crystal	space group	case	method	result
RbKC2	Pnma	(010) surface, 11.4 Å film	r²SCAN	surface energy σ 0.3 J/m²
monoclinic ScIBr	P2<sub>1</sub>/m, monoclinic	-	rVV10	volume 30 Å³ per atom